compound	space group	method	calculated band gap [eV]
Ag5Rh2F12	C2/m	r²SCAN	0.56